Formula, Symmetry, Case, Method, Remark, Formation energy [eV]
Nb6C3N, "R3, no. 146", "neutral V_C (site 2 of 3), 40-atom simulation cell, with respect to the elemental phases", HSE06, doubtful: it includes the strain energy of another functional's geometry, 1.5
Au2SrBa4O8, "I4/mmm, no. 139", "neutral Ba_i, 30-atom simulation cell, with respect to the elemental phases", LDA, doubtful: it includes the strain energy of another functional's geometry, -0.5
Cu2Ni, "P-3m1, no. 164", "neutral V_Ni, 27-atom cell, Cu-rich growth conditions", r2SCAN+rVV10, -, 1.6
Al8N7P, "Cm, no. 8", "neutral V_N (site 6 of 7), 32-atom simulation cell, with respect to the elemental phases", r2SCAN+D4, doubtful: it includes the strain energy of another functional's geometry, 4.7